BiSb3SeTe5 (space group No. 8), atomically thin sheet, number of layers: 2
functional: PBE+D3(BJ)
ionization potential: 4.8 eV

BN (space group F-43m)
functional: r2SCAN meta-GGA
theoretical bandgap energy: 5.0 eV
experiment: band gap = 6.1 eV (cubic)